DFT results

1. NbOSi (Cmcm): r²SCAN net spin moment 0.0 μ_B/atom